R-3m Ge4As2Te7(0001) on P-3m1 BaMg2Sb2(0001) | r2SCAN+rVV10 with HSE06 band edges | valence offset (film less substrate) -0.21 eV | conduction offset (film less substrate) -1.21 eV
Rh2O3 (100) (Pbcn)/Fe2O3 (01-12) (R-3c) interface | r2SCAN+rVV10 with HSE06 band edges | valence offset (film less substrate) 0.45 eV | conduction offset (film less substrate) -0.43 eV
C2/m NiPS3(001) on Fd-3m ZnFe2O4(111) | r2SCAN+rVV10 with HSE06 band edges | valence offset (film less substrate) 0.18 eV | conduction offset (film less substrate) 0.29 eV
P-3m1 MgBe2N2(10-11) on C2/m Ga2O3(100) | r2SCAN+rVV10 with HSE06 band edges | valence offset (film less substrate) 2.43 eV | conduction offset (film less substrate) 3.69 eV
InAs (110) (F-43m)/CdS (110) (F-43m) interface | r2SCAN+rVV10 | valence offset (film less substrate) 1.17 eV
CuGaS2 (110) (I-42d)/CuAlS2 (110) (I-42d) interface | r2SCAN+rVV10 | valence offset (film less substrate) 0.21 eV
P-4m2 CdZnTe2(100) [zincblende (110)] on P-31m BaSb2O6(10-11) | r2SCAN+rVV10 with HSE06 band edges | valence offset (film less substrate) 3.36 eV | conduction offset (film less substrate) 0.03 eV
Ga2O3 (01-12) (R-3c)/HfZrO4 (001) (P2_1) [ferroelectric hafnia (100)] interface | r2SCAN+rVV10 with HSE06 band edges | valence offset (film less substrate) 0.39 eV | conduction offset (film less substrate) -0.70 eV